[DFT-r2SCAN] LaGdNi4Ga2 (P-6m2, hexagonal): formation energy = -0.50 eV/atom
[OFR2] PdIn2 (Fm-3m, cubic): formation energy = -0.46 eV/atom